Simulation summary

crystal	case	theory	remark	result
the gas-phase dissociative electron attachment e⁻ + Ta(NtBu)Br3 → Ta(NtBu)Br2⁻ + Br	-	r²SCAN-D4//ωB97X-D3(BJ)	not checked against measurements; a ground state's spin is unsure	reaction threshold energy from thermochemistry at 0 K 2.89 eV
hydroxylated α-cristobalite SiO2(101) (single silanols, 4.9 OH/nm²)	reaction O-H* + GeCl4 → O-GeCl3* + HCl (first ligand exchange), 1.63 nm² cell	rev-vdW-DF2//r²SCAN+rVV10	not checked against measurements	pre-reaction adsorption energy (negative = energetically favorable) -0.39 eV; energy of the separated products relative to the separated reactants 0.09 eV; net energy change for adsorption plus surface reaction, starting from separated reactants and excluding product desorption -0.30 eV; gaseous product desorption energy 0.39 eV
Ru(0001) surface with a 1/4 ML p(2×2) oxygen adlayer in hcp hollow sites	surface Ru atom (bonded to O and 9 Ru, and to In of the adsorbate; 1.2 Å below the adsorbate-free surface's top heavy atom; one of 3 alike) beside reacted InCl3 (split into In (on Ru) and 3 × Cl (on Ru)), coverage 0.99 per nm²	PBEsol ΔSCF on r²SCAN+rVV10 geometries	its lab check passed, but had no case like this; other products may be lower	Ru 3d5/2 core-level binding energy (CLBE, Fermi-level reference, aligned to one measured peak) 280.01 eV; binding energy offset of the ruthenium 3d5/2 photoemission peak from the substrate's own peak 0.02 eV
Cu + I system (two neutral atoms in free space)	lowest electronic state found, classical scattering by the repulsive part of the potential, by centre-of-mass energy	scalar-relativistic MP2	not checked against measurements	elastic momentum-transfer cross section Qm at 100 eV 4.31 Å²; elastic momentum-transfer cross section Qm at 300 eV 2.81 Å²; elastic momentum-transfer cross section Qm at 1000 eV 1.58 Å²
Si(001) 2×1 surface with the first layer replaced by Ge, without co-adsorbates	reaction PH2* → PH* + H* (decomposition of an adsorbed fragment; the group's H moves to a surface Ge atom that is two bonds from its site, and its P atom bonds to a surface Ge atom that is two bonds from its site) at the two atoms of one dimer (Ge-PH2 and Ge-H), 2.36 nm² cell	rev-vdW-DF2//r²SCAN+rVV10	not checked against measurements	energy of reaction to the product, lowest-energy site found 0.07 eV
breaking of the Hf-O bond in a cluster model of HfO2, Hf(OH)3-OHf(OH)3, on reaction with H2SO4 in the aqueous phase	3 further explicit waters, etchant at 1 mol/L, its parts already together, a path on which the metal first binds the new group	ωB97M-V/SMD//B3LYP-D4	this method missed its lab check; the metal has fewer neighbors than in many solids, so may react far more easily than its film; the metal may hold too few waters; ωB97M-V's barriers on metals are below measured ones; forms with a further bridge, which can be much lower, were left out	electronic part (gas phase) of the Gibbs activation barrier at 25 °C 101.8 kJ mol⁻¹; implicit solvation term in ΔG‡ (25 °C) -43.4 kJ mol⁻¹; zero-point vibrational energy (ZPVE) contribution to the Gibbs energy of activation at 25 °C -1.2 kJ mol⁻¹; ΔH‡_thermal (25 °C, excl. ZPE) -1.5 kJ mol⁻¹; entropy term (-TΔS) of the free energy barrier at 25 °C 2.7 kJ mol⁻¹
scission of the Si-N bond of Si(OH)3-N(SiH3)2 (a Si3N4 model cluster) by H2F3⁻ in aqueous solution	3 further explicit waters, etchant at 1 mol/L, associative path	ωB97M-V/C-PCM//B3LYP-D4	this method missed its lab check	Gibbs free energy change from the separated reactants to the product complex at 25 °C -18.2 kJ mol⁻¹
HfO2(-111) (monoclinic phase, bare surface)	etch step *HfCl + HCl(g) → *HfCl-Cl + H (on 1 O) (HCl splitting its H-Cl bond; once the site has reacted with 1 HCl), 1.31 nm² cell	HSE06-D3(BJ)//r²SCAN+rVV10	not checked against measurements; a higher saddle may lie on the way; a lower path may exist; other bonds change too; the product isn't quite the equation's; the saddle covers only a later part of the step; the saddle covers only part of the step	activation barrier in the reverse direction 0.28 eV
InGaZnO4 (amorphous, low density, 5.53 g/cm³)	Zn atom (bonded to 4 O; 3.30 Å from the defect) at an O vacancy (charge +2; the missing O was bonded to 1 In, 1 Ga and 1 Zn; nearest metals Ga at 1.8 Å, Zn at 1.8 Å, In at 2.2 Å, Zn at 2.8 Å and Zn at 3.3 Å)	LAK on r²SCAN geometries	such values missed their lab check; a learned potential made the glass	⁶⁷Zn C_Q -23.1 MHz
β-trisilicon tetranitride	Tc substituting for Si, charge -1	r2SCAN	such values missed their lab check	ΔEB(N 1s) w.r.t. perfect bulk (initial-state approx., 1 atom, 1.9 Å from defect center) -0.61 eV; initial-state N 1s core-level binding-energy shift relative to the perfect crystal, averaged over 2 atoms 2.0 Å from the defect center -1.32 eV; ΔEB(N 1s) w.r.t. perfect bulk (initial-state approx., 1 atom, 2.1 Å from defect center) -1.15 eV; ΔEB(N 1s) w.r.t. perfect bulk (initial-state approx., 1 atom, 2.6 Å from defect center) 0.24 eV; initial-state N 1s core-level binding-energy shift relative to the perfect crystal (single atom 3.3 Å from the defect center, lower value of the 2 inequivalent sites at that distance) -0.51 eV; initial-state ΔEB(N 1s) w.r.t. perfect crystal (avg. of 2 atoms at r = 3.3 Å from defect center, higher-valued of 2 site types at this r) -0.30 eV
SiH3Cl* → SiH3* + Cl* on Ru/Si-terminated RuSi(110) with the CsCl structure	-	harmonic transition-state theory on rev-vdW-DF2	this method missed its lab check on barriers; the saddle has no imaginary mode on a rigid slab; it probably has a faster way to split	base-10 logarithm of the forward reaction rate constant in s⁻¹ at 200 °C 4.7; base-10 logarithm of the forward reaction rate constant in s⁻¹ at 300 °C 6.1; base-10 logarithm of the forward reaction rate constant in s⁻¹ at 400 °C 7.1; 300 °C reverse rate constant per site at unit coverages, log10(k/s⁻¹) 8.8; common logarithm of the reaction probability per molecule striking the surface from the gas at 300 °C 0.0
HCOOH(a) → HCOO(a) + H(a) on the Ir(111) surface with a preadsorbed fluorine density of 11.6 atoms/nm²	1.03 nm² cell	harmonic transition-state theory on RPBE//rev-vdW-DF2	the barrier may be too high, as the path starts above the reactants' lowest state	base-10 logarithm of the forward reaction rate constant in s⁻¹ at 200 °C 1.2; base-10 logarithm of the forward reaction rate constant in s⁻¹ at 300 °C 3.2; base-10 logarithm of the forward reaction rate constant in s⁻¹ at 400 °C 4.7; 300 °C reverse rate constant per site at unit coverages, log10(k/s⁻¹) 5.5